HSE06 run on BN (F-43m), Mg on B's site next to a vacancy of N, charge +1, spin 1/2, about C3v symmetry, nucleus: B with 3 N at 1.48 to 1.49 Å, with the most spin, mean of 3 alike finished: nuclear quadrupole coupling constant of ¹¹B = 3.44 MHz, electric field gradient asymmetry parameter = 0.05, spin-up minus spin-down electron count in the atom's Voronoi cell = 0.167 electrons, Ns↑ − Ns↓ in the atom's PAW sphere = 0.005 electrons, PAW-sphere p spin population of the atom = 0.067 electrons